Calculated properties

| Formula | Case | Functional | Remark | Optical (vertical) transition level ε_opt(+1→+2) with respect to the valence band maximum of amorphous La₂O₃ [eV] | Franck-Condon relaxation energy in charge state +2 after the vertical transition from +1 [eV] | ΔQ between the relaxed geometries of charge states +2 and +1 [amu^½ Å] |
|---|---|---|---|---|---|---|
| an O vacancy near the interface of amorphous La2O3 on amorphous SiO2 | 5.8 Å into the amorphous SiO2 from interface 2, at a site bonded to 2 Si | HSE06 | one site in one model; a metastable level; includes a wider rearrangement of the stack; not converged with the cell's size; an unsure charge correction; this method missed its lab check; includes rebonding | 0.12 | 4.42 | 29.3 |